Computed values

LiGeBO3 in Cc, No. 9
functional: AFQMC on cohesion (with the RPA's size correction)
atomisation energy per atom calculated with AFQMC: 5.41 eV/atom
relative correlation contribution to the cohesive energy: 33 %

Be2CON2 in Pmc21
functional: AFQMC on cohesion (with the RPA's size correction)
atomisation energy per atom calculated with AFQMC: 5.88 eV/atom
relative correlation contribution to the cohesive energy: 32 %

chalcopyrite ZnGeAs2 in I-42d
functional: AFQMC on cohesion (with the RPA's size correction)
atomisation energy per atom calculated with AFQMC: 3.03 eV/atom
relative correlation contribution to the cohesive energy: 56 %

NaLiMg3S4 in P3m1, No. 156
functional: AFQMC on cohesion (with the RPA's size correction)
atomisation energy per atom calculated with AFQMC: 3.78 eV/atom
relative correlation contribution to the cohesive energy: 28 %

SrCd2O3 in Immm, No. 71
functional: AFQMC on cohesion (with the RPA's size correction)
atomisation energy per atom calculated with AFQMC: 3.87 eV/atom
relative correlation contribution to the cohesive energy: 46 %

LiBe2AlO4 in R-3m, No. 166
functional: AFQMC on cohesion (with the RPA's size correction)
atomisation energy per atom calculated with AFQMC: 5.92 eV/atom
relative correlation contribution to the cohesive energy: 27 %

AlSi3C3N in P3m1
functional: AFQMC on cohesion (with the RPA's size correction)
atomisation energy per atom calculated with AFQMC: 6.28 eV/atom
relative correlation contribution to the cohesive energy: 31 %

kesterite Cu2ZnGeS4 in I-4
functional: AFQMC on cohesion (with the RPA's size correction)
atomisation energy per atom calculated with AFQMC: 3.69 eV/atom
relative correlation contribution to the cohesive energy: 47 %

ScInS2 in P6_3/mmc, No. 194
functional: AFQMC on cohesion (with the RPA's size correction)
atomisation energy per atom calculated with AFQMC: 4.67 eV/atom
relative correlation contribution to the cohesive energy: 39 %

ordered BeTe0.5Se0.5 in I-42d, No. 122
functional: AFQMC on cohesion (with the RPA's size correction)
atomisation energy per atom calculated with AFQMC: 3.77 eV/atom
relative correlation contribution to the cohesive energy: 32 %

SrCaS2 in Pmmn
functional: AFQMC on cohesion (with the RPA's size correction)
atomisation energy per atom calculated with AFQMC: 4.85 eV/atom
relative correlation contribution to the cohesive energy: 27 %

YNbO4 in I4_1/amd, No. 141
functional: AFQMC on cohesion (with the RPA's size correction)
atomisation energy per atom calculated with AFQMC: 7.07 eV/atom
relative correlation contribution to the cohesive energy: 36 %

AgScS2 in P3m1, No. 156
functional: AFQMC on cohesion (with the RPA's size correction)
atomisation energy per atom calculated with AFQMC: 4.61 eV/atom
relative correlation contribution to the cohesive energy: 36 %

AlGeO3 in P-31m
functional: AFQMC on cohesion (with the RPA's size correction)
atomisation energy per atom calculated with AFQMC: 5.69 eV/atom
relative correlation contribution to the cohesive energy: 35 %

BeMoSiO6 in P1
functional: AFQMC on cohesion (with the RPA's size correction)
atomisation energy per atom calculated with AFQMC: 5.90 eV/atom
relative correlation contribution to the cohesive energy: 42 %

ZrOSe in Pnma, No. 62
functional: AFQMC on cohesion (with the RPA's size correction)
atomisation energy per atom calculated with AFQMC: 6.39 eV/atom
relative correlation contribution to the cohesive energy: 37 %